First-principles data

Within DD-PBE0 on HSE06 geometries, S on C's site next to vanadium (V, which isn't a vacancy) on Si's site in 4H-SiC [P63mc] (4H polytype, charge 0, spin 3/2, on the quasi-cubic site of C and the quasi-cubic site of Si, about Cs symmetry, nucleus: Si with 4 C at 1.83 to 1.93 Å, 2.68 Å from the atom with the most spin) (remark: the isotropic part lacks core polarization) is found to have a Fermi-contact hyperfine coupling a for silicon-29 of -8.56 MHz and a silicon-29 dipolar hyperfine coupling constant (A∥ − A<sub>iso</sub>)/2 of -0.62 MHz.

Within DD-PBE0 on HSE06 geometries, the Bi–vacancy pair (E center) in elemental silicon (Si) (charge -1, spin 1, about C3v symmetry, nucleus: Si with 3 Si at 2.34 to 2.36 Å, with the most spin, mean of 3 alike) (remark: the isotropic part lacks core polarization) is found to have a Fermi-contact hyperfine coupling a for silicon-29 of -150 MHz and a silicon-29 dipolar hyperfine coupling constant (A∥ − A<sub>iso</sub>)/2 of -16.8 MHz.